First-principles data

- freestanding HfO₂ membrane with (210) faces and 8 cation layers, derived from the antipolar orthorhombic Pbca polymorph, 6 adsorbed H₂O per face per 73 Å² surface unit cell, indices based on a 10.0 × 5.2 × 5.0 Å unit cell: r²SCAN+rVV10 (remark: this method missed its lab check) surface formation energy (mean of both faces, relative to the crystal and free H2O at 0 K) -0.3 J m-2, mean H₂O uptake energy per molecule, relative to the adsorbate-free film (negative if downhill) -1.778 eV
- freestanding ZrO₂ membrane with (210) faces and 8 cation layers, derived from the antipolar orthorhombic Pbca polymorph, 3 adsorbed H₂O per face per 74 Å² surface unit cell, indices based on a 10.1 × 5.3 × 5.1 Å unit cell: r²SCAN+rVV10 (remark: this method missed its lab check) surface formation energy (mean of both faces, relative to the crystal and free H2O at 0 K) 0.6 J m-2, mean H₂O uptake energy per molecule, relative to the adsorbate-free film (negative if downhill) -1.914 eV